calcium copper silicide CaCu$_{2}$Si$_{2}$ (P4/nmm, tetragonal) / r2SCAN meta-GGA / E$_{f}$ -0.4 eV atom⁻¹
TlCuSbBr$_{6}$ (C2, monoclinic) / r2SCAN+U+rVV10 / E$_{f}$ -0.6 eV atom⁻¹
Nb$_{14}$PdPt intermetallic (Cmmm, orthorhombic) / r2SCAN meta-GGA / E$_{f}$ -0.1 eV atom⁻¹
hafnium vanadium boride HfV$_{2}$B$_{6}$ (P6/mmm, hexagonal) / r2SCAN meta-GGA / E$_{f}$ -0.8 eV atom⁻¹
Sr5IrAg (C2/c) / r2SCAN meta-GGA / E$_{f}$ -0.1 eV atom⁻¹
GaAl$_{2}$ intermetallic (Pnma, orthorhombic) / r2SCAN meta-GGA / E$_{f}$ 0.1 eV atom⁻¹
MgAgAu intermetallic (Cmcm, orthorhombic) / r2SCAN meta-GGA / E$_{f}$ -0.4 eV atom⁻¹
hafnium nickel silicide Hf$_{2}$NiSi (P2$_{1}$/m, monoclinic) / r2SCAN meta-GGA / E$_{f}$ -0.7 eV atom⁻¹
Ba2AuSi3 (Fddd) / r2SCAN meta-GGA / E$_{f}$ -0.7 eV atom⁻¹
rubidium neodymium plutonium oxide Rb$_{2}$NdPuO$_{6}$ (Fm$\bar{3}$m, cubic) / r2SCAN meta-GGA / E$_{f}$ -2.7 eV atom⁻¹
ScAgAu$_{2}$Ga$_{2}$ intermetallic (P$\bar{3}$m1, trigonal) / r2SCAN meta-GGA / E$_{f}$ -0.5 eV atom⁻¹
hafnium titanium telluride Hf$_{2}$TiTe$_{4}$ (C2/m, monoclinic) / r2SCAN+rVV10 / E$_{f}$ -0.9 eV atom⁻¹